Calculated properties

| formula | case | functional | remark | log10 θ_mol,eq (fractional, non-reactive) at 250 °C |
|---|---|---|---|---|
| bare Ru(0001) slab | tricarbonyl(trimethylenemethane)ruthenium adsorbed on a full inhibitor layer of benzotriazole (bound by benzotriazole → C6H5N3*; 1.9 per nm²), less one molecule per cell,, 1.57 nm² cell, gas at 10 Pa | transition-state theory on optB88-vdW//r2SCAN+rVV10 | not checked against measurements; with estimated vibrations | 0.0 |